Calculated properties

- AlGa$_{3}$PAs$_{3}$ (space group R3m), under an applied pressure of 2 GPa: MACE-MPA-0 (machine-learned potential) lowest optical phonon at the zone centre (negative if imaginary) 51.50 cm⁻¹
- ε-InAu$_{3}$: HSE06 lowest optical phonon at the zone centre (negative if imaginary) 46.95 cm⁻¹
- Al3P2As (space group I-4m2), at 1 GPa: PBEsol lowest optical phonon at the zone centre (negative if imaginary) 99.37 cm⁻¹, mean lattice thermal conductivity at 300 K 42.33 W/(m K), lattice thermal conductivity across the c axis at 300 K 47.59 W/(m K), mean lattice thermal conductivity at 300 K with a single isotope of each element 42.33 W/(m K)
- Al$_{2}$GaScN$_{4}$ (space group P3m1): r2SCAN lowest optical phonon at the zone centre (negative if imaginary) 116.2 cm⁻¹, mean lattice thermal conductivity at 300 K 73.13 W/(m K), lattice thermal conductivity across the c axis at 300 K 93.12 W/(m K), lattice thermal conductivity along the c axis at 300 K 33.15 W/(m K), mean lattice thermal conductivity at 300 K with a single isotope of each element 74.77 W/(m K)
- Pd$_{7}$Co (space group Fm$\bar{3}$m): PET-OMat-S (machine-learned potential) lowest optical phonon at the zone centre (negative if imaginary) 66.09 cm⁻¹
- SrLaRu (space group Cmcm): MACE-MPA-0 (machine-learned potential) lowest optical phonon at the zone centre (negative if imaginary) 16.94 cm⁻¹
- Al$_{3}$NP$_{2}$ (space group P3m1): PBEsol lowest optical phonon at the zone centre (negative if imaginary) 86.74 cm⁻¹
- Al$_{4}$PtIr$_{2}$ (space group R$\bar{3}$m): PBEsol lowest optical phonon at the zone centre (negative if imaginary) 95.26 cm⁻¹
- Ge6SiC (space group P3m1): r2SCAN lowest optical phonon at the zone centre (negative if imaginary) 56.44 cm⁻¹
- H5NBr2 (space group Imm2), on the lattice of H5NCl2: r2SCAN+D3(BJ) lowest optical phonon at the zone centre (negative if imaginary) 70.71 cm⁻¹
- PtCaAs$_{2}$O$_{8}$ (space group C2/m), (001)-plane biaxial strain: +2%: PBEsol lowest optical phonon at the zone centre (negative if imaginary) 76.75 cm⁻¹, mean electronic relative permittivity 4.340, long-wavelength refractive index (mean over directions) 2.083
- GaZnNi (space group Pmmm): HSE06 lowest optical phonon at the zone centre (negative if imaginary) 109.6 cm⁻¹
- ZrGeO4 (space group I41/a), +1.6% biaxial strain in the (100) plane: LDA lowest optical phonon at the zone centre (negative if imaginary) 167.0 cm⁻¹
- TiZrSe$_{4}$ (space group P2/m), uniaxial strain ε = -3% along [010]: HSE06+D3(BJ) lowest optical phonon at the zone centre (negative if imaginary) -98.59 cm⁻¹
- In$_{2}$ScAlN$_{4}$ (space group Cmmm): HSE06 lowest optical phonon at the zone centre (negative if imaginary) 88.92 cm⁻¹
- AlGaP$_{2}$ (space group R$\bar{3}$m), (0001)-plane biaxial strain: +1%: PBEsol lowest optical phonon at the zone centre (negative if imaginary) 57.85 cm⁻¹
- Ca$_{3}$BaTe$_{4}$ (space group P4/mmm): PBEsol lowest optical phonon at the zone centre (negative if imaginary) 33.36 cm⁻¹, mean electronic relative permittivity 6.751, long-wavelength refractive index (mean over directions) 2.598
- Sn$_{2}$HgPb$_{2}$S$_{5}$ (space group R$\bar{3}$m): r2SCAN lowest optical phonon at the zone centre (negative if imaginary) -35.05 cm⁻¹
- ScSrSb (space group P4/nmm): PBEsol lowest optical phonon at the zone centre (negative if imaginary) 73.35 cm⁻¹
- TlZnCsF$_{4}$ (space group I4mm): LDA lowest optical phonon at the zone centre (negative if imaginary) 46.56 cm⁻¹
- InIr$_{2}$Y$_{2}$ (space group Immm), (100)-plane biaxial strain: -3%: HSE06 lowest optical phonon at the zone centre (negative if imaginary) 70.73 cm⁻¹
- MnCo3Ga4 (space group P4/mmm), +3% uniaxial strain along [001]: r2SCAN lowest optical phonon at the zone centre (negative if imaginary) 85.95 cm⁻¹
- AlGa$_{3}$As$_{3}$Sb (space group R3m): r2SCAN lowest optical phonon at the zone centre (negative if imaginary) 45.02 cm⁻¹
- Mo$_{2}$N (dimolybdenum nitride) (space group P$\bar{3}$1m), same cell size and shape as V$_{2}$N: PET-OMat-S (machine-learned potential) lowest optical phonon at the zone centre (negative if imaginary) 144.7 cm⁻¹
- AlInMg$_{6}$ (space group Amm2): PET-OMAD-S (machine-learned potential) lowest optical phonon at the zone centre (negative if imaginary) 74.14 cm⁻¹
- In$_{2}$AlGa$_{2}$As$_{5}$ (space group R3m): r2SCAN lowest optical phonon at the zone centre (negative if imaginary) 37.28 cm⁻¹
- Zn$_{4}$HgS$_{5}$ (space group I$\bar{4}$), (001)-plane biaxial strain: -0.8%: PBEsol lowest optical phonon at the zone centre (negative if imaginary) 55.95 cm⁻¹, mean electronic relative permittivity 6.768, long-wavelength refractive index (mean over directions) 2.602
- HfZrAu2 (space group Pmmm): HISS lowest optical phonon at the zone centre (negative if imaginary) 67.04 cm⁻¹
- IrAgSrGe$_{2}$ (space group I$\bar{4}$m2): PET-OMat-S (machine-learned potential) lowest optical phonon at the zone centre (negative if imaginary) 65.64 cm⁻¹
- MoSi2-type PdTi$_{2}$: r2SCAN lowest optical phonon at the zone centre (negative if imaginary) 151.9 cm⁻¹
- Ga$_{2}$ZnZr (space group P4/mmm), under an applied pressure of 1.5 GPa: PET-MAD-S 1.6 (machine-learned potential) lowest optical phonon at the zone centre (negative if imaginary) 110.6 cm⁻¹
- VBaPO$_{6}$ (space group P312): r2SCAN+D3(BJ) lowest optical phonon at the zone centre (negative if imaginary) -103.4 cm⁻¹, mean electronic relative permittivity 4.312, long-wavelength refractive index (mean over directions) 2.077